At the r2SCAN with spin–orbit coupling level, Sb₂Te₂Se (R3m) (remark: The undoped crystal's own electrons and holes change the coefficient by 10 μV/K or more up to 10¹⁸ per cm³ at 300 K, up to 10¹⁹ at 600 K and up to 10²⁰ at 900 K, and the second set's often at heavier doping and lower temperature too. Those values hang on the gap, and on giving electrons and holes the same relaxation time. r2SCAN usually makes a gap too narrow. HSE06 gives these bands a gap of 0.28 eV) shows an intrinsic thermopower at 300 K with a scattering rate proportional to the density of states of -43 μV K⁻¹, an intrinsic thermopower at 600 K with a scattering rate proportional to the density of states of -74 μV K⁻¹ and an intrinsic thermopower at 900 K with a scattering rate proportional to the density of states of -58 μV K⁻¹.